DFT results

Task: estimate the HSE06 result for Ca3Cu4WO8 in R-3m.
Answer: formation enthalpy -1.89 eV/atom

Q: What does r2SCAN give for F2 O4 Ti2 Zn1 in C2, #5?
A: The volume is 11.4 Å3/atom.

Task: estimate the r2SCAN result for Mg12 Ni5 O21 Ti2 in C2, #5.
Answer: formation enthalpy -2.54 eV/atom

Task: estimate the the study of a defect (r²SCAN+rVV10, against HSE06's band edges) result for boron replacing silicon (B(Si)) in Cs1 Rb1 Si1 Te3 in C2/m, #12.
Answer: dopant defect formation energy with EF at the centre of the gap 1.72 eV

Task: estimate the SCAN result for Nb2Mn4Si5 in Ibam.
Answer: maximum magnetic moment on an individual atom 2.58 μ_B, Js 0.00 T, absolute spin polarisation at the Fermi level 0.00 % and ferromagnetic stabilization energy relative to the lowest competing magnetic order -63 meV per magnetic atom

Q: What does r2SCAN give for Ba3 Hf5 O13 (101) in I4̄m2, #119?
A: The surface formation energy is 1.16 J/m^2.

Task: estimate the r2SCAN result for Nb3Rh11Cu4 in Cmmm.
Answer: shear modulus of elasticity 123 GPa and Young modulus 314 GPa

Task: estimate the HSE06 result for Mg14SiTe16 in Cmm2.
Answer: calculated E_gap 2.12 eV